DFT results

Formula & Case & Theory & Remark & Result \\
\hline
hydroxylated m-HfO$_{2}$($\bar{1}$11) with 2.3 terminal and 2.3 bridging OH groups per nm² & band of the O-H stretch of OH bonded to Hf (3 modes per cell), simulation cell of 1.3 nm² & r2SCAN+rVV10 & - & mean bond length ⟨r⟩ of the stretching bonds 0.961 Å; axial component of the bond's Cartesian interatomic force constant 49.7 eV/Å² \\
am-InGaZnO$_{4}$ & O atom (bonded to 1 In and 2 Ga; 2.81 Å from the defect) at an O vacancy (charge +2; the missing O was bonded to 1 In, 2 Ga and 1 Zn; nearest metals In at 2.3 Å, Zn at 2.3 Å, Ga at 2.4 Å, Ga at 2.7 Å and Ga at 2.9 Å) & HSE06 on r2SCAN geometries & such values missed their lab check; a learned potential made the glass; includes a lasting rearrangement of the glass & C_Q (e²qQ/h) of ¹⁷O 5.25 MHz \\